Q: What does HSE06+SOC give for B replacing Si in atomic layer 3 of the interface between amorphous Ti<sub>0.50</sub>(Si,Ge)0.50 and Si<sub>0.5</sub>Ge<sub>0.5</sub> (site 3, coordinated to 4 Si, wide sample 6)?
A: The E<sub>seg</sub> (bulk → site) is -0.294 eV and the change in electron barrier height (ΔΦ<sub>B</sub>,n) is 0.281 eV.

Task: estimate the r²SCAN (CP2K, on a learned potential's structure) result for model 2 of the Σ17(410) Cu grain boundary.
Answer: specific resistance 0.1702 fΩ m²

Q: What does r²SCAN (VASP, on a learned potential's structure, spin orbit: False) give for Tl hopping along O-Si⁴⁺-CH2(for O) at a Si(110)/SiO2 interface, model A (around 29: Si-O-Si 143° and 157°) at -1.2% strain?
A: The formation energy (reference: atom in c-Si) is -1.55 eV and the total-energy change for the migration step is 4.27 eV.

Q: What does PET-MAD (a learned potential, repeats: 2x2x1) give for the Si⁴⁺–(NH)_O–Si⁴⁺ hop of O in a-SiO<sub>2</sub> (model G, across no. 21, θ(Si–O–Si) = 130°)?
A: The formation energy (reference: atom in c-Si) is 2.54 eV and the hopping barrier is 1.29 eV.